Computed values

We ran r2SCAN+rVV10 on a substrate-free HfO2 film with a thickness of 8 cation layers, cut parallel to the (011) plane of the polar Pca21 crystal (polar axis c, 1×2 cell, with 1 × (O²⁻ added on the positive face and O²⁻ taken off on the negative face) per 74 Å² cell) (remark: not checked against measurements) and found that its percentage change from bulk in the separation of cation layers 1 and 2 (labelled from the positively polarised face) is -16.8 %, its percentage change from bulk in the separation of cation layers 2 and 3 (labelled from the positively polarised face) is 5.1 %, its percentage change from bulk in the separation of cation layers 3 and 4 (labelled from the positively polarised face) is -2.9 %, its percentage change from bulk in the separation of cation layers 4 and 5 (labelled from the positively polarised face) is 1.4 %, its percentage change from bulk in the separation of cation layers 5 and 6 (labelled from the positively polarised face) is -1.9 % and its percentage change from bulk in the separation of cation layers 6 and 7 (labelled from the positively polarised face) is 5.1 %. We ran PBEsol on HSE06 geometries on a N substitutional on O in zircon (ZrSiO4) (charge 0, spin 1/2, about Cs symmetry, nucleus: O with 1 Si at 1.63 Å and 2 Zr at 2.13 to 2.29 Å, 2.83 Å from the atom with the most spin, mean of 2 alike) (remark: the sign means little, as η is near 1) and found that its ¹⁷O quadrupole coupling constant is -2.32 MHz. We ran r2SCAN + SOC on Zr2CS MAX phase (space group P63/mmc) (r2SCAN structure) and found that its average carrier speed at the Fermi level is 6.34 ×10⁵ m/s. When the pre-reactive complex in the gas-phase reaction of MoOF4 with Si(NH2)(OSiH3)3 to form MoO(NHSi(OSiH3)3)F3 and HF (singlet; second reactant: a molecular model of an amino group on oxide; surface modeled: silicon oxynitride) is calculated with ωB97X-D3(BJ), the S − ΣS(free reactants) at 298 K, 1 bar is -188.3 J/(mol K) and the Hirshfeld charge of the first reactant fragment is -0.08 e. We ran transition-state theory on r2SCAN+rVV10 on the reaction MoO2Cl* + H2 → MoHO2* + HCl on NH2/NH3-terminated AlN(0001) (75%/25% of top-layer Al sites) after N-H* + MoO2Cl2 → N-MoO2Cl* + HCl (1.00 nm² cell, gas at 10 Pa) (remark: not checked against measurements; the adsorbed by-product has given its proton to another atom; the polar slab has an unscreened field; the precursor's own reaction is doubtful; the reference surface relaxed to a lower form) and found that its lg(r_net / s⁻¹) per site, competing pathways excluded, T = 150 °C is -16.3, its lg(r_net / s⁻¹) per site, competing pathways excluded, T = 250 °C is -12.4, its lg(r_net / s⁻¹) per site, competing pathways excluded, T = 350 °C is -10.0 and its lg(r_net / s⁻¹) per site, competing pathways excluded, T = 450 °C is -8.4. We ran r²SCAN on a peroxide defect formed by hole self-trapping (charge state +2) in amorphous In-Ga-Zn-O (In:Ga:Zn = 1:1:4) (on atoms within a few Å of an O site at the top of the valence band, originally bonded to Zn at 1.93 Å, Zn at 1.98 Å, Zn at 2.00 Å, Zn at 2.04 Å) (remark: a learned potential made the glass; not checked against measurements, and a related check on crystals missed; one site in one model; the holes would rather be in the valence band) and found that its Ec − ε(+2/0) is 1.53 eV and its ε(+2/0) − Ev is -0.29 eV. When an O atom (bonded to 1 In, 2 Ga and 1 Zn; to 1 In, 1 Ga and 1 Zn without the defect; 2.60 Å from the defect) at an O vacancy holding one H (charge +1; as H on metal; the missing O was bonded to 3 Ga; nearest metals Ga at 1.6 Å, Ga at 2.1 Å, Ga at 2.7 Å, Ga at 2.8 Å and In at 3.3 Å) in InGaZnO4 (amorphous, quench rate = 3 K/ps) is calculated with r²SCAN (remark: such values missed their lab check; a learned potential made the glass; includes a lasting rearrangement of the glass), the oxygen-17 quadrupolar coupling C_Q is 3.96 MHz and the electric field gradient asymmetry parameter is 0.55. We ran PBEsol on perovskite BaSnO3 ((001) film at 0% biaxial strain, space group I4/mcm, pseudocubic axes a ≤ b) (remark: the same calculation in r2SCAN+rVV10 missed its lab check; its symmetry isn't settled; the gap is narrow, which makes responses unsure; r2SCAN+rVV10 missed a lab check of how strain shifts anatase's soft mode) and found that its soft-mode fraction of the ionic dielectric constant along a is 0.36, its fraction of the b-axis ionic permittivity due to the soft mode is 0.38 and its relative weight of the soft mode in the phonon part of the permittivity (E ∥ c) is 0.39. We ran r2SCAN+rVV10 on a gain peak (mostly the rock of CH3 bonded to C) in the infrared difference spectrum (after less before, reacting groups only, field normal to the surface, 20 cm-1 line width) of the step Hf(NEtMe)4 → Hf(NEtMe)3* + NEtMe* on bare α-quartz SiO2(0001), closed by siloxane bridges (1.4 nm² cell) (remark: such values missed their lab check in r2SCAN+rVV10; the product may have lower forms) and found that its harmonic vibrational frequency is 1069 cm⁻¹. We ran r²SCAN on fcc Cu Σ11 (113)[1-10] symmetric tilt grain boundary containing Si solute (most stable site, one solute atom per 0.85 nm²) and found that its r_min(Si–Cu) measured from the solute is 2.36 Å, its atoms-in-molecules (AIM) charge of the Si solute atom is 0.13 e and its V_Voronoi of the Si solute is 11.6 Å3. When Si substituting for Ni at the coincidence interface of NiAl(110) with Ta-terminated WC-type TaN(0001) (one solute atom per 1.51 nm², matched at 13:20 surface cells, rotated by 16.1°, TaN strained by 1.5% and -0.6%) is calculated with RPBE (remark: the same calculation in r2SCAN missed its lab check; an idealized interface, with no sites tried inside the TaN; the conductor would break within itself first), the Rice-Wang strengthening energy per solute atom (positive = strengthening, negative = embrittling), solute remaining on the TaN surface is -0.25 eV. When the reaction SnFCl3(g) + e⁻ → SnCl3⁺(g) + F⁻(g) + e⁻ is calculated with PBE0-D3(BJ)//ωB97X-D3(BJ) (remark: not checked against measurements), the thermochemical threshold Eth(0 K) is 9.89 eV. We ran r²SCAN on an O atom (bonded to 2 In and 1 Ga; 2.83 Å from the defect) at an O vacancy (charge 0; the missing O was bonded to 3 Ga; nearest metals Ga at 1.5 Å, Ga at 1.6 Å, Ga at 2.2 Å, Ga at 3.5 Å and Ga at 3.9 Å) in amorphous In-Ga oxide (In:Ga = 1:5) (remark: such values missed their lab check; a learned potential made the glass) and found that its oxygen-17 quadrupolar coupling C_Q is 5.69 MHz and its electric field gradient asymmetry parameter is 0.45. When dissociative electron capture by Ru(OAc) in the gas phase to form Ru⁻ and OAc is calculated with B2GP-PLYP-D3(BJ)//ωB97X-D3(BJ) (remark: not checked against measurements; an atom's spin-orbit lowering may be too small), the thermochemical threshold Eth(0 K) is 2.75 eV. We ran PBE0-D3(BJ)//ωB97X-D3(BJ) on the gas-phase dissociation MgEt(NH2) → MgEt + NH2 (remark: not checked against measurements) and found that its bond dissociation energy at 0 K is 3.34 eV. We ran r²SCAN on the F-C pair (F_i–C_Si) in c-elemental silicon (charge -1, Cs but nearly C2v symmetry, atom: the defect's F, with 2 Si as neighbours) and found that its Si–F–Si bond angle is 109 deg.